Calculated properties

According to HSE06, the tetragonal Mg$_3$Sc$_4$Ru(110) surface (P4/mmm, #123) (slab thickness = 6.8 Å) has a N(E) within ~0.2 eV of E$_F$ of 0.733 states/eV per atom.